DFT results

1. C49 hafnium disilicide, neutral hafnium vacancy, calculated in a cell of 30 atoms: DFT (PBE) density of states N(E) averaged over approximately EF ± 0.4 eV 0.220 states/eV per atom
2. Ti in Fm-3m: DFT (LDA) density of states N(E) averaged over approximately EF ± 0.4 eV 1.625 states/eV per atom
3. HgGeSb2 in R3m, sulfur atom occupying an antimony lattice site (next to 3 Ge and 1 Hg), 1-in-14 replacement: DFT (PBEsol) density of states N(E) averaged over approximately EF ± 0.4 eV 0.349 states/eV per atom
4. Cu4Zn in I4/m: PBE+D3(BJ)+SOC density of states N(E) averaged over approximately EF ± 0.4 eV 0.295 states/eV per atom